DFT results

Q: What does rev-vdW-DF2 give for CH3N(C)CH3 adsorbed on the Ru(0001) surface?
A: The Bader charge on the adsorbate (net) is -0.35 e, the work-function difference between the surface with and without the adsorbate, one adsorbate per 1.02 nm² is -1.01 eV and the highest harmonic vibrational frequency of the adsorbate is 3024 cm⁻¹.

Q: What does r2SCAN+rVV10 give for pyrrole adsorbed on amorphous SiO2 with 4.1 Si-CH3 per nm² (0.69 intact molecules per nm²) (remark: one small patch, and a learned potential made the glass)?
A: The Bader charge on the adsorbate (net, positive for electron loss) is 0.03 e and the vacuum level shift ΔE_vac due to adsorption is 0.18 eV.

Q: What does r2SCAN+rVV10 give for acetone adsorbed on Mo(110), with half a layer of O in threefold hollows (2×1) (0.89 intact molecules per nm²)?
A: The Bader charge on the adsorbate (net, positive for electron loss) is 0.00 e and the change in surface work function due to the adsorbate is -1.44 eV.